Calculated properties

Within DFT (r2SCAN), SrGaH₅(001) surface [Pnma] (top layer Sr, then 2 H, from the bulk band edges) is found to have a conduction band minimum below the vacuum level of 0.74 eV. The (100) facet of Li₂CuO₂ (dilithium cuprate) [C2/m] (top layer Li, then O, from the bulk band edges) was studied in DFT (r2SCAN), where its conduction band minimum below the vacuum level equals 2.94 eV. Within DFT (r2SCAN), a neutral missing O atom (VO) in Sr₃Ga₃SbSi₂O₁₄ [P321] (Wyckoff site 6g, x = 0.09, y = 0.22, z = 0.77, oxygen-rich environment) is found to have a defect formation enthalpy ΔH_f of 4.31 eV. Within hybrid DFT (HSE06), a missing O atom (VO) in Cd₃O₂S [Cc] (site at 0.41 0.26 0.64, multiplicity 4, Wyckoff letter a) (remark: further charges may be stable) is found to have a (+1/+2) CTL above the VBM of 1.09 eV, a (+1/+2) CTL below the CBM of 0.05 eV, a (0/+1) CTL above the VBM of 1.13 eV and a (0/+1) CTL below the CBM of 0.01 eV. Experiment gives Co (Fm-3m) a mean surface energy of 1.95 J/m² (solid-vapour, near melting point). The (100) facet of Co (cobalt metal) [Fm-3m] (top layer Co, then Co) was studied in DFT (r2SCAN), where its surface energy γ equals 2.49 J/m^2. A neutral missing In atom (VIn) in InGa₇O₁₂ [P-1] (μ_In at the In-rich limit) was studied in DFT (r2SCAN), where its defect formation energy (no ionic relaxation) equals 10.49 eV and its ΔM_net equals 1 Bohr magnetons. Within r2SCAN+rVV10 with HSE06 band edges, S on O's site in C6H4CsNO3 [P21/c] (site 4e at 0.3 0.07 0.97) is found to have a no-phonon line energy for electron trapping by the defect in charge state +1 of 2.98 eV, a Franck–Condon relaxation energy on electron trapping by the +1 charge state of 0.69 eV, a mean phonon energy ħω for electron capture at q = +1 of 90 meV, a classical NMP barrier (e⁻ capture, initial charge state +1) of 1.88 eV, an E_em (radiative e⁻ capture, initial charge +1) of 2.29 eV and a PL FWHM (300 K, electron capture, initial charge +1) of 0.61 eV. A C-for-O substitution (CO) in Ag₂PO₃F (silver fluorophosphate) [C2/c] (crystallographic site 8f, atomic coordinates (0.18, 0.34, 0.32)) was studied in r2SCAN with HSE06 band edges, where its no-phonon line energy for electron trapping by the defect in charge state +1 equals 1.69 eV, its Franck–Condon relaxation energy on electron trapping by the +1 charge state equals 0.42 eV, its mean phonon energy ħω for electron capture at q = +1 equals 56 meV, its classical NMP barrier (e⁻ capture, initial charge state +1) equals 0.96 eV, its E_em (radiative e⁻ capture, initial charge +1) equals 1.27 eV and its PL FWHM (300 K, electron capture, initial charge +1) equals 0.41 eV.